orthorhombic VSnS₄ (Cmmm) by LDA (VWN) → DOS near E_F (about ±0.2 eV) 0.473 states/eV per atom, near-E_F spin polarization 57.13 %, maximum local spin moment 0.944 Bohr magnetons